When monoclinic Pd1 Rh1 Zr1 (Cm, No. 8) is calculated with r²SCAN, the mean Bader basin volume (Zr) is 12.7 Å³, the mean Bader basin volume (Rh) is 18.9 Å³ and the mean Bader basin volume (Pd) is 17.8 Å³.
We ran r²SCAN on trigonal Ga5 La3 O14 Pd1 (P321, No. 150) and found that its energy above hull is 0.0 meV/atom, its cohesive energy is 5.50 eV/atom and its density is 6.01 g/cm³.
When tetragonal Cr1 F6 Fe1 Tl2 (I4/mmm, No. 139) is calculated with HSE06, the sizes of the largest moments within atomic spheres (Fe) is 3.43 μB and the sizes of the largest moments within atomic spheres (Cr) is 3.13 μB.
When rhombohedral Lu1 Mn3 O12 Ra4 (R-3m, No. 166) is calculated with r²SCAN+U, the plasma frequency is 0.86 eV, the rms Fermi velocity is 0.89 ×10⁵ m/s, the resistivity times mean free path is 64.8 ×10⁻¹⁶ Ω m², the lowest plasma frequency is 0.68 eV, the highest plasma frequency is 0.94 eV and the resistivity times mean free path along best axis is 56.0 ×10⁻¹⁶ Ω m².
When orthorhombic Ba1 La2 N4 V1 (Cmcm, No. 63) is calculated with r²SCAN, the mean Bader charge (Ba) is 1.35 e, the mean Bader charge (La) is 1.76 e, the mean Bader charge (V) is 1.75 e and the mean Bader charge (N) is -1.66 e.
When the Mössbauer signal from 119Sn nuclei in monoclinic Cl8 Na2 Pu1 Sn1 (P2/m, No. 10) is calculated with r²SCAN, the isomer shift against CaSnO3 or SnO2 (Sn) is 2.83 mm/s, the quadrupole splitting (Sn) is 0.75 mm/s, the field gradient Vzz (Sn) is -8.78 ×10²¹ V/m² and the field gradient's asymmetry (Sn) is 0.39.
We ran r²SCAN on orthorhombic Hf1 Sc1 Si2 (Amm2, No. 38) and found that its elastic constant (C44) is 75.3 GPa, its elastic constant (C55) is 57.5 GPa and its elastic constant (C66) is 146 GPa.
We ran r²SCAN on tetragonal As3 Ca2 Ge1 Pd4 (P-4m2, No. 115) and found that its electrons per atom (filled shells, Pd 4d) is 9.3, its band centre from the Fermi level (filled shells, Pd 4d) is -3.50 eV, its electrons per atom (filled shells, Ge 4s) is 1.6, its band centre from the Fermi level (filled shells, Ge 4s) is -8.36 eV, its electrons per atom (filled shells, Ge 4p) is 2.9 and its band centre from the Fermi level (filled shells, Ge 4p) is -3.40 eV.
We ran r²SCAN on Ti2V4Fe3C3 (C2/c) and found that its mean Bader basin volume (Ti) is 10.1 Å³, its mean Bader basin volume (V) is 9.4 Å³, its mean Bader basin volume (Fe) is 16.2 Å³ and its mean Bader basin volume (C) is 10.9 Å³.
We ran r²SCAN on monoclinic Fe1 Mn1 P2 (P2_1/m, No. 11) and found that its mean Bader basin volume (Mn) is 9.3 Å³, its mean Bader basin volume (Fe) is 9.5 Å³ and its mean Bader basin volume (P) is 14.3 Å³.
When orthorhombic RbCuSb2Se4·H2O (Pnma, No. 62) is calculated with r²SCAN, the electrons per atom (filled shells, Se 4p) is 4.6 and the band centre from the valence band top (filled shells, Se 4p) is -2.88 eV.
When orthorhombic Cu3 In1 Sr4 (Pmm2, No. 25) is calculated with r²SCAN, the permittivity at 633 nm (ε1) is -8.2 and the permittivity at 633 nm (ε2) is 8.7.
We ran r²SCAN on Ta3V8Mo (P3m1) and found that its states at the Fermi level is 0.55 per eV per atom.
When monoclinic Br1 F6 Rb2 (C2/m, No. 12) is calculated with HSE06, the computed band gap is 2.34 eV.
We ran r²SCAN+rVV10 on orthorhombic Cs1 Li1 Pa1 Se3 (Cmcm, No. 63) and found that its field gradient Vzz (Cs) is 5.82 ×10²¹ V/m², its field gradient's asymmetry (Cs) is 0.09, its quadrupole coupling size (Cs) is 0.482 MHz, its highest NQR line (Cs) is 0.103 MHz, its field gradient Vzz (Li) is 0.049 ×10²¹ V/m² and its field gradient's asymmetry (Li) is 0.95.
When monoclinic Ag1 As2 In1 O7 (C2/c, No. 15) is calculated with r²SCAN, the mean Bader basin volume (Ag) is 19.8 Å³, the mean Bader basin volume (In) is 11.4 Å³, the mean Bader basin volume (As) is 7.8 Å³ and the mean Bader basin volume (O) is 14.6 Å³.
We ran r²SCAN on LuNiSn4 (Cmmm) and found that its volume is 22.6 Å³/atom.
We ran r²SCAN on Zn2Ga3Al2 (Immm) and found that its electrons per atom (filled shells, Zn 3d) is 9.9, its band centre from the Fermi level (filled shells, Zn 3d) is -7.77 eV, its electrons per atom (filled shells, Ga 4s) is 1.2, its band centre from the Fermi level (filled shells, Ga 4s) is -6.24 eV, its electrons per atom (filled shells, Ga 4p) is 2.4 and its band centre from the Fermi level (filled shells, Ga 4p) is -4.00 eV.
We ran r²SCAN+rVV10 on trigonal Sb4 Si1 Te7 (P-3m1, No. 164) and found that its gap slope with pressure is -223 meV/GPa, its computed gap slope with log volume is 6.83 eV, its computed least direct gap slope with log volume is 6.83 eV and its hydrostatic bulk modulus is 30.6 GPa.
When rhombohedral Fe1 O24 P6 Ti3 V2 (R3, No. 146) is calculated with r²SCAN+U, the volume is 12.2 Å³/atom.
When orthorhombic Ag2 Ga10 Sn1 (Fmmm, No. 69) is calculated with r²SCAN, the mean Bader basin volume (Ag) is 18.6 Å³, the mean Bader basin volume (Ga) is 18.4 Å³ and the mean Bader basin volume (Sn) is 27.5 Å³.
We ran r²SCAN on cubic Al4 Ti1 Y1 (F-43m, No. 216) and found that its mean Bader basin volume (Y) is 15.9 Å³, its mean Bader basin volume (Ti) is 15.3 Å³ and its mean Bader basin volume (Al) is 19.5 Å³.
We ran r²SCAN+rVV10 on monoclinic I2 O3 Rb8 (C2/m, No. 12) and found that its volume is 38.3 Å³/atom.
When monoclinic O3 V1 Y1 (C2/c, No. 15) is calculated with r²SCAN+U, the gap slope with pressure is -4.8 meV/GPa, the computed gap slope with log volume is 0.86 eV, the computed least direct gap slope with log volume is 0.86 eV, the log moment slope with log volume is 0.27 and the hydrostatic bulk modulus is 180 GPa.